Simulation summary

At the HSE06 on r2SCAN geometries level, an O atom (bonded to 3 In and 1 Ga; to 2 In and 1 Ga without the defect; 3.99 Å from the defect) at interstitial H (charge -1; as H on metal; nearest metals In at 1.8 Å, In at 1.9 Å, Ga at 2.8 Å, Ga at 3.2 Å and In at 3.5 Å) in amorphous In-Ga oxide (In:Ga = 3:1) (remark: such values missed their lab check; a learned potential made the glass; usually not the lowest form at this charge; the sign means little, as η is near 1) shows a ¹⁷O quadrupolar coupling constant C_Q of -2.63 MHz.
At the r2SCAN with half a core hole level, an O atom (neighbours Zn at 1.89 Å (which has 4 O), Zn at 1.97 Å (5 O), In at 2.09 Å (6 O)) in InGaZnO4 (amorphous, quench rate = 270 K/ps) (defect-free, quenched sample 2, 1 eV broadening, energy scale calibrated to ZnO's measured peak) (remark: such values missed their lab check; a learned potential made the glass) shows an oxygen K-edge photoabsorption onset (defined by σ reaching 0.25 Mb) of 531.15 eV, a spectral centroid Ec of the oxygen K-edge absorption in the range 528 to 548 eV of 538.62 eV, an oxygen K-edge absorption peak energy (1st of 3 peaks) of 533.9 eV, a position of the 2nd of 3 oxygen K-edge absorption peaks of 538.4 eV and a position of the 3rd of 3 oxygen K-edge X-ray absorption peaks of 544.4 eV.
At the dielectric-dependent range-separated hybrid r2SCAN level, Ti_Mo–V_S complex in free-standing monolayer 2H-MoS2 (remark: such values missed their lab check) shows a donor level (0/+1) above Ev of 0.27 eV, a donor level (0/+1) below Ec of 2.48 eV, a position of the +1/0 defect transition level relative to E_vac of -6.39 eV, an acceptor level (-1/0) above Ev of 1.26 eV, an acceptor level (-1/0) below Ec of 1.49 eV and a position of the 0/-1 defect transition level relative to E_vac of -5.40 eV.
According to ωB97M-V//r2SCAN+rVV10, atomic O adsorbed on fluorinated monoclinic ZrO2(001), with 7.5 bridging F per nm² (coverage 0.93 per nm²) (remark: not checked against measurements) has an adsorption energy E_ads (negative = exothermic) of -1.96 eV and an adsorption energy per half O2 molecule consumed, free O2 as reference of 0.72 eV.
According to r2SCAN, a missing Al atom (V_Al) in B2 nickel monoaluminide in Pm-3m, No. 221 (remark: not checked against measurements) has a relaxation volume of -5.7 Å³, a strain derivative of the formation energy under tensile biaxial strain in the (001) plane of 45 meV/% and a strain coefficient of the formation energy for uniaxial stress along [100], tension positive of 14 meV/%.
According to PBEsol on HSE06 geometries, Mg on Si's site next to a vacancy of N in beta-Si3N4 in P63/m (charge -2, spin 1/2, on the N site with 3 Si at a mean 1.73 Å, about Cs symmetry, nucleus: N with 3 Si at 1.72 to 1.77 Å, 3.59 Å from the atom with the most spin, mean of 2 alike) has an a_iso(¹⁴N) of 10.8 MHz, a nitrogen-14 anisotropic hyperfine parameter (A∥ − a)/2 of 0.84 MHz, a ¹⁴N quadrupole coupling constant e²qQ/h of -2.13 MHz and an atomic spin population (Voronoi partitioning) of 0.018 electrons.
At the TASK on r2SCAN+rVV10 geometries level, 2H-MoS2 (P63/mmc) with P on 1% of the S sites (3.7×10²⁰ cm⁻³) (bulk layered crystal, periodic array of neutral dopants, at the undoped r2SCAN+rVV10 lattice, no spin-orbit coupling) (remark: not checked against measurements) shows a depth of the Fermi level below the VBM (pristine host, same hole density, compensating jellium) of 0.252 eV.
At the HSE06-D3(BJ)//r2SCAN+rVV10 level, the ligand transfer O* + Hhfac → O-H* + hfac*, which hands hfac to a top Ga atom (originally bonded to 3 O) on pristine β-Ga2O3(010) (1.37 nm² cell) (remark: not checked against measurements; the surface is metastable, as it has a lower form) shows an E(product) − E(separated reactants) of -2.94 eV and a reaction energy (from the separated reactants to the product, in the surface's lowest form found) of -3.04 eV.
According to LDA on r2SCAN+rVV10 geometries, Si in place of Zr at the 180° domain wall on (010) in polar orthorhombic (Pca21) ZrO2 (with the tetragonal pattern reversed and the polar layers in register, which is locally Pbca, charge 0, defect at (0, 0, 0) of the non-polar parent's cell, one defect per 54 Å² of wall) (remark: not checked against measurements) has a defect–domain-wall binding energy (positive = attractive) of 0.013 eV and an absolute energy difference between the two domains of 0.000 eV.
According to transition-state theory on r2SCAN+rVV10, acetic acid adsorbed on clean Mo(110) (1.12 nm² cell, gas at 10 Pa) (remark: the adsorbed molecule has a nearly broken bond) has a log10(θ) at adsorption-desorption equilibrium for the intact molecule, 250 °C, reactions ignored of 0.0.
At the optB88-vdW//r2SCAN+rVV10 level, MoCl5 adsorbed on a full inhibitor layer of CF3C2H4SH (bound by CF3C2H4SH + OH* → C3H4SF3* + H2O; 2.7 per nm²) on a-Al2O3 (7.2 OH/nm²) (1.11 nm² cell) (remark: not checked against measurements; one patch of a glass that a learned potential made; the slab has a lower form) shows an adsorption energy of the intact molecule, negative when bound of -2.00 eV.
At the r2SCAN + Boltzmann transport level, Pd/Si-terminated Fe2P-type Pd2Si(0001) roughened by 0.5 monolayer of its own atoms on random lattice sites (mean of 2 samples, cut with its top layer 1.75 Å above the next (Pd/Si) layer, termination variant 1, 145 Å² surface cell) (remark: this method missed its lab check on pure metals) shows a non-specularity 1 − p of electron scattering (0 if specular) of 0.713 and a surface-scattering contribution to the resistivity–thickness product per surface, thick-film limit of 35.56 μΩ cm nm.
According to PBEsol, the band of the Si-C stretch of CH3 bonded to Si (mixed with the wag of SiH2 bonded to C and Si; one mode per cell) at the reacting site after the step SiH3CH3(g) → SiH2CH3* + H* (at an adatom and the nearest rest atom (bare Si and bare Si)) on clean Si(111)-2×2 with adatoms (1.5 nm² cell) (remark: the product may have lower forms) has an average bond length for the stretching mode of 1.875 Å.
According to r2SCAN+rVV10, the etch step H(g) → H (on its neighbour Ge), with the surface's Ge-Ge parted (the first reaction of H• near the Ge-Ge back bond of (*Ge)2(*GeCl)GeCl) on Ge(100)-(2×1) surface with every surface dimer terminated by one Cl per atom (1.28 nm² cell) has a length of the Ge–H bond formed in the reaction, in the product geometry of 1.55 Å.
At the LAK + a wind-force scattering model level, the vacancy-mediated Al self-diffusion jump in AuAl in P21/m, No. 11 (3.43 Å jump with fractional vector 0, -1, 0, from the 2e Al site whose nearest neighbor is Au at 2.59 Å to an equivalent one, cell with β = 92°) (remark: the same calculation in r2SCAN missed its lab check) shows a wind effective valence times resistivity, K, with the current parallel to the atomic jump (negative sign for a wind force along the electron flow) of -80 μΩ cm.
According to HSE06, As-site Zr (Zr_As) in monoclinic arsenic selenide in P21/c, No. 14 (on the 4e site with 3 Se neighbours at a mean 2.42 Å) (remark: this charge state isn't settled) has a nearest-neighbour Zr–Se distance, charge state -2 of 2.63 Å and an off-centre displacement of the Zr atom at charge -2 of 0.71 Å.
According to HSE06 on r2SCAN geometries, an In atom (neighbours O at 2.05, 2.09, 2.16, 2.22 and 2.23 Å; nearest metal In at 3.29 Å; 1.92 Å from the defect) at an O vacancy (charge +2; the missing O was bonded to 3 In; nearest metals In at 1.9 Å, In at 2.3 Å, In at 2.4 Å, In at 3.1 Å and Ga at 3.2 Å) in amorphous In-Ga oxide (In:Ga = 1:1) (remark: such values missed their lab check, which had only other elements; a learned potential made the glass) has a C_Q(¹¹⁵In) of 105 MHz and an asymmetry parameter η of the electric field gradient tensor of 0.79.
According to ωB97M-V//ωB97X-D3(BJ), the gas-phase dissociation MoO2(OMe) → MoO(OMe) + O (remark: not checked against measurements) has a bond dissociation energy at 0 K of 6.17 eV.
At the vdW-DF2 level, SiH(NMe2)3 adsorbed on bare Ru(0001) (coverage 0.99 per nm², reacted: split into SiC6H18N3 (on Ru) and H (on Ru), 1 Si-H bond opened) (remark: the same calculation in r2SCAN+rVV10 missed its lab check; other products may be lower) shows an E_ads for reactive adsorption from the gas phase (negative if exothermic) of -1.74 eV.
At the transition-state theory on HSE06-D3(BJ)//r2SCAN+rVV10 level, aniline adsorbed on α-cristobalite SiO2(101) with a surface NH2 density of 4.9 nm⁻² (1.63 nm² cell, gas at 10 Pa) (remark: not checked against measurements; the slab has a lower form; the surface is metastable, as it has a lower form) shows a log10(θ) at adsorption-desorption equilibrium for the intact molecule, 250 °C, reactions ignored of -6.2.
According to PBEsol on rescaled r2SCAN geometries, the V_Ta–H complex in Ta2AlC in P63/mmc, No. 194 (H next to 1 Al and 2 Ta) (remark: not checked against measurements) has a vacancy trapping energy of interstitial hydrogen neglecting zero-point energy (positive when trapping is favorable) of 0.34 eV and a H–vacancy binding energy (relative to interstitial H, positive for attraction, with r2SCAN ZPE correction) of 0.28 eV.
According to HSE06, Co on La's site in hexagonal La2O3 in P-3m1 (in its lowest form at each charge) (remark: the supercell may bias an open shell's anisotropy; not checked against measurements) has a formation energy relative to the unstrained crystal at -1.5% hydrostatic volume strain, charge -1, Fermi energy at the valence band edge of -23 meV, a formation energy relative to the unstrained crystal at +1.5% hydrostatic volume strain, charge -1, Fermi energy at the valence band edge of 1 meV, a formation energy at -2% (001) biaxial strain relative to the unstrained crystal, charge state -1, Fermi level at the valence band maximum of -314 meV, a formation energy at +2% (001) biaxial strain relative to the unstrained crystal, charge state -1, Fermi level at the valence band maximum of 77 meV, a formation energy at -1% strain under [100] uniaxial stress relative to the unstrained crystal, charge state -1, energetically most favourable orientation, Fermi level at the valence band maximum of -59 meV and a formation energy at +1% strain under [100] uniaxial stress relative to the unstrained crystal, charge state -1, energetically most favourable orientation, Fermi level at the valence band maximum of -6 meV.
According to B2GP-PLYP-D3(BJ)//ωB97X-D3(BJ), the gas-phase dissociation C6H5F → C6H4F (SMILES Fc1[c]cccc1) + H (parent molecule: fluorobenzene) (remark: not checked against measurements) has a bond dissociation energy at 0 K of 4.89 eV.
According to RPBE ΔSCF on r2SCAN+rVV10 geometries, an I atom (bonded to Hf, and to Cu of the surface; one of 2 alike) of intact adsorbed HfI4 on clean Cu(111) (coverage 1.14 per nm²) (remark: not checked against measurements) has an I 3d5/2 binding energy shift relative to I bonded to Hf in gas-phase HfI4 (work function of the adsorbate-free surface added) of -1.89 eV.